formula; symmetry; theory; compression modulus [GPa]; experimental value
lanthanum metaborate; Pca2₁; DFT-r2SCAN; 160; -
InSbSi₂Te₆; R3; r2SCAN+rVV10; 25; -
B-tantalum pentoxide; -; DFT-r2SCAN; 139; -
indium nitride; F4̄3m; DFT-r2SCAN; 139; InN (wurtzite, P63mc): bulk modulus = 125 GPa (X-ray diffraction)
ZnSb2O4; P42/mbc; DFT-r2SCAN; 54; -
Na₃Se₄; P1; r2SCAN+rVV10; 24; -
ordered BeSn₀.₅Ge₀.₅P₂; P222₁; DFT-r2SCAN; 84; -
K2BaMo2O8; R-3m; r2SCAN+rVV10; 44; -
LaCoN; P42/mmc; DFT-r2SCAN; 130; -
gallium monoxide; P6₃/mmc; DFT-r2SCAN; 72; -
Ba₆Fe₄Ga₂O₂₁Si₃; P2; r2SCAN+U; 87; -
titanium(III) oxide; Pbca; r2SCAN+U; 191; Ti2O3 (R-3c): bulk modulus = 208 GPa
AuCo₃Fe₈; P4/mmm; DFT-r2SCAN; 188; -
Ba₂CsNiO₄; P4/mbm; r2SCAN+U; 59; -
ErLuH2O2; P-4m2; DFT-r2SCAN; 145; -
Li6Cu16Si7; Fm-3m; DFT-r2SCAN; 105; -
F₃LiMn; R3c; r2SCAN+U; 62; -
Sc6Zr2HC6O; Fm-3m; DFT-PBEsol; 181; -
Lu₂Mo₂O₇; I4₁/a; r2SCAN+U; 202; -
In₃Se₄; P1; r2SCAN+rVV10; 31; -
AlCuMg₂Te₄; I4̄2m; r2SCAN+rVV10; 47; -
BeNi₄Si; P4mm; DFT-r2SCAN; 219; -
GeIrTa; F4̄3m; r2SCAN+rVV10; 221; -
willemite-II silicon nitride; -; DFT-r2SCAN; 274; Si3N4 (β, P63/m): bulk modulus = 234 GPa
HfTaCP; P63mc; DFT-r2SCAN; 223; -
BiIrSe₂; R3̄m; r2SCAN+rVV10; 83; -
Sc2PoS2; Immm; r2SCAN+rVV10; 54; -
epsilon-Ti2N; P42/mnm; DFT-PBEsol; 220; -
VNiB; Pnma; DFT-r2SCAN; 280; -
barium pernitride; Pbcn; DFT-r2SCAN; 53; -
ScHf5CuTe2; Amm2; r2SCAN+rVV10; 121; -
Al₇N₈Y; Cm; DFT-r2SCAN; 188; -